Calculated properties

Calculations on ordered AlAs0.1P0.7Sb0.2 (Pm, no. 6) with r2SCAN-L (remark: doubtful: it includes the strain energy of another functional's geometry) yield a ΔE_f of -0.3 eV/atom. Calculations on the (0001) surface of hcp Sn (P63/mmc) (5.3 Å film) with r2SCAN meta-GGA yield a surface energy γ of 0.2 J/m^2. Measurements on Sn (I41/amd) find a mean surface energy of 0.685 J/m² (at the melting point). Calculations on Ba3Fe2O8 (R-3m, no. 166) with r2SCAN meta-GGA yield an a of 5.713 Å, a unit-cell edge length c of 21.47 Å, a mass density of 5.350 g/cm^3, a mean NN distance of 1.930 Å and a mean bond length at the Fe site for 4-fold coordination of 1.717 Å. Calculations on a Co substitutional on Ta in orthorhombic lanthanum tantalate (1 out of 4) with DD-r2SCANH yield a theoretical largest energy gap near the Fermi level of 2.664 eV, a theoretical ε(lowest unoccupied) − ε(highest occupied) of 2.664 eV, a total magnetic moment per cell of 2 μ_B and a largest atomic spin magnetic moment of 1.814 μ_B. With AM05, we obtain for the (11-20) surface of ScInS2 (P63/mmc, no. 194) (3.7 Å slab) a theoretical E_g of 2.1 eV. Calculations on the (100) surface of Sr5Zn2 (C2/c, no. 15) (9.1 Å slab) with DFT (PBEsol) yield a near-Fermi-level density of states (DOS, window half-width ≈ 0.2 eV) of 1.305 states/eV per atom. Calculations on the (110) surface of RhCoZnSn (F-43m) (4.3 Å film) with DFT (PBEsol) yield a total magnetic moment per atom of 0.2 μ_B/atom. Calculations on the (101) surface of RaZnPF (P4/nmm, no. 129) (7.6 Å slab) with HSE06 hybrid DFT yield an EA of 2.6 eV. Calculations on the (010) surface of Li2TlCl3 (Immm, no. 71) (7.7 Å slab) with r2SCAN meta-GGA yield a surface energy γ of 0.2 J/m^2. With r2SCAN meta-GGA, we obtain for neutral Sb on the Ga site in ordered Ga0.25Al0.75Sb (I-42m, no. 121) (calculated in a cell of 32 atoms) an average outward displacement of the defect's nearest neighbors of 0.259 Å and a maximum change in position of a host atom of 0.263 Å. With HSE12s, we obtain for the (10-11) surface of Ir4Rh (R-3m, no. 166) (9.3 Å slab) a near-Fermi-level density of states (DOS, window half-width ≈ 0.2 eV) of 0.899 states/eV per atom. With PET-MAD-S 1.6 (machine-learned potential), we obtain for neutral Mg on the Pd site (next to 8 Mg and 6 Pd) in Mg3HfPd4 (P4/mmm, no. 123) (pure-element reservoirs, 32-atom supercell) a defect formation enthalpy ΔH_f of 1.5 eV. With HSE06 hybrid DFT, we obtain for a Te substitutional on Se in LiAgGa2Se4 (I-4, no. 82) (1 out of 20) (remark: doubtful: it includes the strain energy of another functional's geometry) a substitution energy of 0.6 eV. Calculations on the (100) surface of LaRhPdGa2 (P4/nmm, no. 129) (8.7 Å slab) with r2SCAN+SOC yield a near-Fermi-level density of states (DOS, window half-width ≈ 0.2 eV) of 0.706 states/eV per atom. Calculations on a Cl substitutional on S (site 1 of 3) in Sr2Hf3S8 (C2/m, no. 12) (1 out of 16) with r2SCAN meta-GGA yield an a of 14.31 Å, a unit-cell parameter b of 7.608 Å, a unit-cell edge length c of 6.473 Å, an avg. dopant–NN distance (4 neighbors) of 2.857 Å and a relative change in mean atomic volume of 0.206 %. Calculations on Fe substituting for Ni (8-fold site) in Ti3Ni4 (R-3) (1 in 16) with MACE-MPA-0 (machine-learned potential) yield a substitution energy of 0.1 eV. With EAM (force field), we obtain for Cu3AuAg6 (C2) a Debye temperature Θ_D from the average sound velocity of 244.7 K. Calculations on the (110) surface of SrAuAs (I41md, no. 109) (6.2 Å slab) with DFT-LDA yield an ionisation energy of 3.9 eV. With BEEF-vdW, we obtain for neutral Cl on the I site (site 1 of 2) in ordered TiCl1.5I1.5 (Amm2, no. 38) (pure-element reservoirs, 32-atom supercell) (remark: doubtful: it includes the strain energy of another functional's geometry) a defect formation enthalpy ΔH_f of -1.0 eV. With r2SCAN+rVV10, we obtain for a neutral vacancy on the Fe sublattice in barium iron niobate (P4/mmm, no. 123) (calculated in a cell of 40 atoms) (remark: not the ground state) a near-Fermi-level density of states (DOS, window half-width ≈ 0.4 eV) of 0.062 states/eV per atom, a spin polarization P close to the Fermi level of 90.59 %, a total magnetic moment per cell of 12 μ_B and a largest atomic spin magnetic moment of 3.572 μ_B. With mBEEF, we obtain for a Pt substitutional on Lu in fergusonite lutetium niobate (1 out of 4) a total magnetic moment per cell of 1 μ_B and a largest atomic spin magnetic moment of 0.601 μ_B. Calculations on La2Cu3Si (P63/mmc, no. 194) with DFT-LDA yield a near-Fermi-level density of states (DOS, window half-width ≈ 0.4 eV) of 0.462 states/eV per atom. Calculations on a neutral S vacancy (site 7 of 7) in Mg4Zn4S7Se (Pm) (32-atom cell, from the pure elements) with HSE06 hybrid DFT yield a defect formation enthalpy ΔH_f of 4.3 eV. With HSE06 hybrid DFT, we obtain for a neutral vacancy on the O sublattice (site 1 of 4) in BaThP2O8 (C2/c, no. 15) (calculated in a cell of 48 atoms) a theoretical largest energy gap near the Fermi level of 5.304 eV and a theoretical ε(lowest unoccupied) − ε(highest occupied) of 5.304 eV.